DFT results

Within hybrid DFT (HSE06), the As$_{N}$-Zn$_{Ga}$ complex in wurtzite GaN (in its lowest form at each charge) (remark: not checked against measurements) is found to have a defect relaxation volume in charge state -1 at E$_{F}$ = E$_{VBM}$ of 18.3 Å3, a ΔV$_{rel}$ (q = -1, E$_{F}$ = E$_{C}$) of 12.2 Å3, a dE_f/dε_∥ ((001) biaxial strain, tension positive, charge state -1, E$_{F}$ = E$_{VBM}$) of -311 meV/%, a rate of change of the formation energy with uniaxial-stress tensile strain along [100], q = -1, Fermi energy at the valence band edge, lowest value over orientations of -110 meV/% and a maximum strain derivative of the defect formation energy over orientations, uniaxial tension along [100], charge state -1, Fermi level at the VBM of -104 meV/%.